DFT (r2SCAN) predicts that HfTaC2 in R-3m has an elongation of the Wulff polyhedron of 1, an ECS flatness of 1, a fraction of the Wulff shape covered by the predominant {hkl} family of 100 %, a mean specific surface energy of the Wulff polyhedron of 1.75 J/m², an E_f of a 5 nm nanoparticle of -0.740 eV atom⁻¹ and a Wulff shape sphericity Ψ of 0.81.
DFT (r2SCAN) predicts that Cu₂GaO₂(BO₃) ludwigite has a cell volume per atom of 9.5 Å3/atom.
DFT (r2SCAN) gives orthorhombic PdAuPb in Cmcm, no. 63 a cell volume per atom of 20.2 Å3/atom.
DFT (r2SCAN) predicts that rhombohedral CaMg₆O(AsO₄)₄ in R3̄m, no. 166 has a calculated bandgap of 2.34 eV.
DFT (LDA) predicts that the (01-11) surface of Ti3NbAl2C2 in P3m1 has a γ_surf of 2.56 J/m².
DFT (r2SCAN) gives Y2Ta3Si4 in P21/c a density ρ of 8.65 g/cm^3, a decomposition energy (negative if stable) of -43 meV per atom, a cohesive energy per atom of 6.45 eV atom⁻¹ and an electronic DOS g(EF) of 0.42 per eV per atom.
the RPA on formation and cohesion (on r2SCAN's orbitals) gives TaMn in Pm-3m (remark: from α-Mn) an ACFDT-RPA formation energy of -0.23 eV atom⁻¹.
r2SCAN+rVV10 gives orthorhombic CON₂S₂ in P2₁2₁2₁, no. 19 a bulk modulus K of 12 GPa.
DFT (r2SCAN) predicts that tetragonal Fe₅Ni₆Ge in P4/mmm, no. 123 has a density ρ of 8.61 g/cm^3, a decomposition energy (negative if stable) of 29 meV per atom, a cohesive energy per atom of 4.70 eV atom⁻¹ and an electronic DOS g(EF) of 0.65 per eV per atom.
hybrid DFT (HSE06) predicts that orthorhombic HfSe₅ in Cmcm, no. 63 has a density ρ of 5.51 g/cm^3 and a decomposition energy (negative if stable) of 28 meV per atom.
DFT (r2SCAN) gives Tb2Ta2C3 in R-3m (remark: 4f moments left out) a magnetization M of 0.00 μ_B/atom.
hybrid DFT (HSE06) gives Ruddlesden-Popper barium orthostannate a calculated bandgap of 4.45 eV.
DFT (r2SCAN) predicts that trigonal Hf₂Zr₃N₄ in P3̄m1, no. 164 has a formation energy per atom of -1.73 eV atom⁻¹.
DFT (r2SCAN) predicts that orthorhombic Ti₅VIr₆ in Immm, no. 71 has a magnetization M of 0.00 μ_B/atom.
the study of a defect in HSE06 (with r2SCAN+rVV10's lattice and size correction) predicts that Br on Se's site in GaAlSe3 in Cc has a depth of the defect donor level from the conduction band edge (HSE06 hybrid functional) of 0.62 eV, an EA − E_VBM of the defect (HSE06) of 1.91 eV and a HSE06 energy separation between the deepest defect level and the nearest band edge of 0.62 eV.
DFT (r2SCAN) predicts that a (110)-oriented surface of tetragonal Er₂CuAl in P4/mmm, no. 123 (remark: on (110), N next to Er, H to Cu and Er) has a r²SCAN barrier height ΔE‡ for dissociating adsorbed NH₃ of 0.69 eV, a final-state energy for NH₃ dissociation onto adjacent sites (r2SCAN) of -2.18 eV and a r2SCAN saddle-point energy for NH₃ dissociation of -0.374 eV.